First-principles data

* MnRhNiAl (space group F-43m), (110) surface, 8.3 Å film: PET-OMat-S (machine-learned potential) surface energy γ 1.79 J/m^2
* Ba₂CaMgCd₂P₂As₂ (space group Cm, No. 8): PET-MAD-S 1.6 (machine-learned potential) compression modulus 48 GPa
* (010)-oriented NbNiGe surface (space group Pnma, No. 62), film thickness 5.6 Å: r2SCAN electronic density of states near the Fermi level (within about 0.2 eV) 0.728 states/eV per atom
* MgZn3SeTe3 (space group Pmm2): LDA (remark: doubtful: it includes the strain energy of another functional's geometry) ΔE_f -0.57 eV/atom